DFT results

compound & case & method & remark & result \\
\hline
thermal ALD of Rh on Rh(111) from Rh(acac)(CO)2, then H2O & doses: 10 Pa for 2 s then 100 Pa for 10 s, with 5 s purges, acac: acetylacetonate & a mean-field microkinetic model on RPBE//rev-vdW-DF2 (worse than guessing on published processes) & this model missed its lab check; the model has no sink for the precursor's carbon, so any that stays limits growth; saturation is unsure, as dense layers rebuild the surface & lower limit of the ALD temperature window (scanned from 50 to 400 °C) 350 °C \\
two-step thermal ALD of Ru on Ru(0001), with a [RuCl₂(CO)₃]2 dose followed by a H₂ dose & doses: 10 Pa for 2 s then 100 Pa for 10 s, with 5 s purges & a mean-field microkinetic model on optB88-vdW//rev-vdW-DF2 (worse than guessing on published processes) & this model missed its lab check; the model has no sink for the precursor's carbon, so any that stays limits growth & lower limit of the ALD temperature window (scanned from 50 to 400 °C) 125 °C \\
Ir thermal ALD on Ir(111) with IrF$_{6}$ as the precursor and B$_{2}$H$_{6}$ as the co-reactant & doses: 10 Pa for 2 s then 100 Pa for 10 s, with 5 s purges & a mean-field microkinetic model on optB88-vdW//rev-vdW-DF2 (worse than guessing on published processes) & this model missed its lab check; saturation is unsure, as dense layers rebuild the surface & lower limit of the ALD temperature window (scanned from 50 to 400 °C) 300 °C; upper temperature limit of the ALD window (scanned from 50 to 400 °C) 400 °C \\